First-principles data

r²SCAN+rVV10 gives strontium selenite (Pnma) a calculated max. energy gap near E_F of 4.388 eV and a calculated E_LUMO − E_HOMO of 4.388 eV.
HSE06 hybrid DFT predicts that a neutral vacant Zn site (Va_Zn) (site 6 of 7) in HgZn7S6Se2 (P3m1) (48-atom cell) (remark: doubtful: a missing or small moment may come from starting with too little spin, or none) has a calculated max. energy gap near E_F of 2.082 eV, a total spin magnetic moment of the cell of 0.000 μB and a largest on-site spin moment of 0.000 μB.
r²SCAN+D3(BJ)-ATM gives Cd3HgZn4Te8 (R3m) a calculated max. energy gap near E_F of 0.785 eV and a calculated E_LUMO − E_HOMO of 0.785 eV.
HSE06 hybrid DFT gives a neutral vacant F site (Va_F) (site 1 of 2) in BaInVF6 (P3m1) (27-atom cell) (remark: doubtful) a calculated max. energy gap near E_F of 1.677 eV.
HISS predicts that a neutral B-on-Se antisite (B_Se) (site 3 of 4) in K2B2Se7 (P-1) (44-atom cell) has a calculated max. energy gap near E_F of 2.453 eV, a calculated E_LUMO − E_HOMO of 2.453 eV, a total spin magnetic moment of the cell of 1 μB and a largest on-site spin moment of 0.273 μB.
HSE06 hybrid DFT gives a neutral S-on-As antisite (S_As) in KAsS3 (P2_1) (30-atom cell) (remark: doubtful) a calculated max. energy gap near E_F of 1.233 eV.
In the lab, undoped LaGaO3 (orthorhombic perovskite, Pnma) shows a band gap of 4.4 eV. r²SCAN+D3(BJ)-ATM predicts that Na on the La site (Na_La) in rhombohedral lanthanum gallium oxide (1 in 6) has a calculated max. energy gap near E_F of 4.302 eV and a calculated E_LUMO − E_HOMO of 0.000 eV.
r²SCAN+rVV10 gives In3AlN4 (P3m1) a calculated max. energy gap near E_F of 0.287 eV and a calculated E_LUMO − E_HOMO of 0.287 eV.
r²SCAN+rVV10 predicts that a neutral vacant Br site (Va_Br) in NbOBrI2 (C2/m) (30-atom cell) has a calculated max. energy gap near E_F of 0.524 eV and a calculated E_LUMO − E_HOMO of 0.348 eV.
GGA-PBEsol predicts that Ca on the Na site (Ca_Na) (site 2 of 2) in Na2CdSnS4 (I-4) (1 in 8) has a calculated max. energy gap near E_F of 1.752 eV and a calculated E_LUMO − E_HOMO of 0.000 eV.
As measured, undoped ZnTiO3 (R-3) has a band gap of 3.1 eV. HSE12s gives Ge on the Zn site (Ge_Zn) in LiNbO3-type zinc metatitanate (1 in 8) a calculated max. energy gap near E_F of 2.391 eV and a calculated E_LUMO − E_HOMO of 2.386 eV.
HSE06 hybrid DFT predicts that a neutral Ga-on-Ni antisite (Ga_Ni) in AgNi2GaF8 (Cmmm) (24-atom cell) (remark: doubtful) has a calculated max. energy gap near E_F of 0.770 eV.